DFT results

At the r2SCAN+rVV10 level, ZrSnS3 [P2_1/m] shows a number of 4d electrons per zirconium atom in filled states of 2.6, a number of 5s electrons per tin atom in filled states of 1.8, a Sn 5s-band center vs. VBM (occupied states) of -5.86 eV, a number of 5p electrons per tin atom in filled states of 1.7, a number of 3p electrons per sulfur atom in filled states of 4.6 and a S 3p-band center vs. VBM (occupied states) of -3.52 eV.
At the r²SCAN level, MnPd5Sb [P4/mmm] shows a number of 5p electrons per antimony atom in filled states of 3.2 and an E_F-referenced center of mass of the occupied Sb 5p partial DOS of -4.17 eV.
According to r²SCAN, Y3Cu6Sn5 [Immm] has a number of 4d electrons per yttrium atom in filled states of 2.2, an E_F-referenced center of mass of the occupied Y 4d partial DOS of -2.50 eV, a number of 3d electrons per copper atom in filled states of 9.7, an E_F-referenced center of mass of the occupied Cu 3d partial DOS of -3.37 eV, a number of 5s electrons per tin atom in filled states of 1.4 and an E_F-referenced center of mass of the occupied Sn 5s partial DOS of -8.01 eV.
At the r²SCAN level, K2HfTeO6 [Fm-3m] shows a number of 3p electrons per potassium atom in filled states of 6.0, a K 3p-band center vs. VBM (occupied states) of -11.07 eV, a number of 5d electrons per hafnium atom in filled states of 1.8, a Hf 5d-band center vs. VBM (occupied states) of -3.34 eV, a number of 5s electrons per tellurium atom in filled states of 0.7 and a Te 5s-band center vs. VBM (occupied states) of -9.51 eV.
According to r2SCAN+U, V(OH)F [P2_12_12_1] has a number of 3d electrons per vanadium atom in filled states of 3.5, a V 3d-band center vs. VBM (occupied states) of -0.76 eV, a number of 2p electrons per oxygen atom in filled states of 5.1, an O 2p-band center vs. VBM (occupied states) of -5.62 eV, a number of 1s electrons per hydrogen atom in filled states of 0.3 and a H 1s-band center vs. VBM (occupied states) of -8.41 eV.
At the r²SCAN level, CrPd9Bi2 [P4/mmm] shows a number of 6p electrons per bismuth atom in filled states of 2.9 and an E_F-referenced center of mass of the occupied Bi 6p partial DOS of -4.60 eV.
At the r²SCAN level, Cu4Si [I4/m] shows a number of 3d electrons per copper atom in filled states of 9.7, an E_F-referenced center of mass of the occupied Cu 3d partial DOS of -3.56 eV, a number of 3p electrons per silicon atom in filled states of 3.5 and an E_F-referenced center of mass of the occupied Si 3p partial DOS of -4.61 eV.
According to r2SCAN+rVV10, TlPmGeS4 [P2_1/m] has a number of 4p electrons per germanium atom in filled states of 2.2, a number of 3p electrons per sulfur atom in filled states of 4.6 and a S 3p-band center vs. VBM (occupied states) of -1.95 eV.